First-principles data

monoclinic CrS₂ in C2/m, no. 12 by r²SCAN+rVV10 => formation enthalpy -0.86 eV per atom
hexagonal YAl₄B in P6/mmm, no. 191 by DFT (PBE) => V/N 16.6 A^3/atom
BaTh2Se4S2 in Immm by r²SCAN+rVV10, for the best-conducting or the mean polarisation => lowest plasmon excitation energy (polarization-averaged or polarized along the best-conducting direction) 10.78 eV
triclinic Si₈BAs in P1, no. 1, compare: mixture by DFT (LDA) => LDA equilibrium volume 18.07 A^3/atom, LDA formation energy -0.004 eV per atom
orthorhombic LiCa₂NiN₂ in Pmmm, no. 47, pair: Li Ni by PET-OMATPES scaled to r²SCAN, in a cluster expansion on structures that the potential relaxed and DFT didn't => critical temperature for disordering from a machine-learned interatomic potential's cluster expansion, scaled to density functional theory 617 K, temperature of complete disorder from a cluster expansion fitted to a machine-learned potential and scaled to DFT 665 K, proportion of anti-site defects at 1000 K (MLIP-based CE, DFT-scaled) 50 %, energy of ordering from an MLFF-trained cluster expansion scaled to density functional theory 20 meV per atom
wurtzite SiC by PBEsol, quasi-harmonic to first order => direction-averaged linear CTE at 300 K from PBEsol 2.4 ppm/°C, average linear thermal expansion coefficient from 300 to 1000 K calculated with PBEsol 4.2 ppm/°C, thermodynamic Gruneisen parameter γth from PBEsol at T = 300 K 0.71, αV BT (300 K, PBEsol) 1.55 MPa/K; vs experiment: SiC (phase not stated): linear thermal expansion coefficient 4.5 10⁻⁶/K, Grüneisen parameter 0.76 (high-temperature value, thermal expansion)
orthorhombic ZnGa in Pnma, no. 62 by DFT (r2SCAN) => ρ_calc 6.75 g cm⁻³, atomisation energy per atom 2.03 eV per atom, total DOS at the Fermi energy 0.294 per eV per atom
rhombohedral CoMnO₃ in R-3, no. 148 by r²SCAN+U => ρ_calc 5.55 g cm⁻³, decomposition energy ΔEd (compound minus competing phases) -26 meV per atom
cubic MgNbPt in F-43m, no. 216 by r²SCAN, for the best-conducting or the mean polarisation => lowest plasmon excitation energy (polarization-averaged or polarized along the best-conducting direction) 14.63 eV
trigonal Ca₅ZnTi₆O₁₈ in P3, no. 143 by DFT (r2SCAN) => formation enthalpy -3.29 eV per atom
monoclinic LiCuO₂ in P2₁/c, no. 14, gap: HSE06, wavelength: 589, thickness: 500 by r²SCAN+rVV10 => calculated Kane energy at the minimum direct band gap 0.00 eV
rhombohedral K₄BeSb₂ in R-3m, no. 166 by r²SCAN+rVV10 => ρ_calc 2.44 g cm⁻³, decomposition energy ΔEd (compound minus competing phases) 0 meV per atom, atomisation energy per atom 2.36 eV per atom
CaCdPb2 in P4/mmm by DFT (PBEsol) => ρ_calc 8.52 g cm⁻³, total DOS at the Fermi energy 0.53 per eV per atom
cubic RbIrPbH₆ in F-43m, no. 216, start: HSE06 by G0W0 from HSE06 => smallest direct quasiparticle gap from G0W0 on top of HSE06 3.77 eV, G0W0 offset of the lowest direct gap above the band gap (HSE06 starting point) 0.00 eV
Mg2WRe2O12 in Pbcn by hybrid DFT (HSE06) => calculated energy band gap 4.59 eV
monoclinic NaBrO₂ in C2/c, no. 15 by DFT (r2SCAN) => high-frequency dielectric constant 3.12, frequency of the lowest-lying optic mode at the zone centre 67 cm⁻¹, wavenumber of the highest vibrational mode at the Brillouin zone center with TO–LO splitting 739 cm⁻¹